Simulation summary

A nearest-neighbor Mg_Si–Ga_Si pair in 4H-CSi (polytype: 4H, defect charge: 0, total spin: 3/2, sites: hexagonal Si and quasi-cubic Si, approx. defect point group: Cs) was studied in PBEsol on HSE06 geometries, where its total spin-up minus spin-down population of the C atoms equals 2.66 electrons, its total spin-up minus spin-down population of the Ga atoms equals 0.02 electrons, its total spin-up minus spin-down population of the Mg atoms equals 0.12 electrons and its total spin-up minus spin-down population of the Si atoms equals 0.20 electrons.